Simulation summary

ScCoC2 (P4/nmm, #129); derived from the RPA on formation and cohesion (on PBEsol's orbitals); RPA heat of formation per unit mass 1.046 kJ/g